First-principles data

1. Ti3H2 in #71, (0 1 1) surface: r2SCAN specific surface energy 1.87 J m⁻²
2. Sr3Ga4O9 in #2: a search for surface states (r2SCAN) calculated in-gap extent of unoccupied surface states below the bulk CBM 0.00 eV, calculated extension of filled surface states into the gap from the valence band edge 0.28 eV, calculated part of the energy gap Eg taken up by surface states 0.28 eV